Simulation summary

compound & symmetry & system & method & remark & isotropic hyperfine constant a(²⁵Mg) [MHz] & anisotropic ²⁵Mg hyperfine coupling constant b (A∥ = a + 2b) [MHz] \\
\hline
MgO (magnesium oxide) & Fm-3m, cubic & vacancy–titanium defect pair (V_Mg–Ti_Mg), charge -1, spin 1/2, about Cs symmetry, nucleus: Mg with 6 O at 2.09 to 2.12 Å, 3.04 Å from the atom with the most spin, mean of 2 alike & r2SCAN on HSE06 geometries & the isotropic part lacks core polarization & -0.38 & -0.15 \\